Simulation summary

The initial uptake of methoxo(methyl)bis(methylcyclopentadienyl)hafnium after the inhibitor (dimethylamino)trimethylsilane (100 Pa; a full layer wherever it stays) on bare Cu(111) versus amorphous HfO2 with 6.7 OH per nm² (precursor at 10 Pa) was studied in transition-state theory on rev-vdW-DF2//r2SCAN+rVV10 (no better than guessing on published processes) (remark: this method missed its lab check on sticking probabilities; first steps on ideal surfaces, not a film's selectivity; one patch of a glass that a learned potential made; the limits are for a further step that takes 1 s or no time; this approach missed its lab check on selectivity; uptake on Cu(111) may be too high; uptake on HfO2 is rough), where its lower bound on log10 of the ratio of uptake rates, Cu(111) to HfO₂, at 150 °C equals 16.9, its lower bound on log10 of the ratio of uptake rates, Cu(111) to HfO₂, at 250 °C equals 13.8, its orders of magnitude by which uptake on Cu(111) is faster than on HfO₂ at 150 °C, upper limit equals 25.1 and its orders of magnitude by which uptake on Cu(111) is faster than on HfO₂ at 250 °C, upper limit equals 20.5.